Computed values

transition-state theory on optB88-vdW//r2SCAN+rVV10 (no better than guessing on published processes) predicts that the initial uptake of (diisopropylamino)silane after the inhibitor aniline (100 Pa; a full layer wherever it stays) on bare W(110) surface relative to amorphous SiO₂ with 4.1 OH nm⁻² (under 10 Pa of precursor) (remark: r2SCAN+rVV10 missed its lab check on sticking probabilities; first steps on ideal surfaces, not a film's selectivity; one patch of a glass that a learned potential made; the reference surface relaxed to a lower form; the slab has a lower form; this approach missed its lab check on selectivity; uptake on W(110) may be too high) has a log10 uptake rate on W(110) minus log10 uptake rate on SiO₂ at 150 °C of 0.0, a log10 uptake rate on W(110) minus log10 uptake rate on SiO₂ at 250 °C of 0.0 and a log10 uptake rate on W(110) minus log10 uptake rate on SiO₂ at 350 °C of 0.1.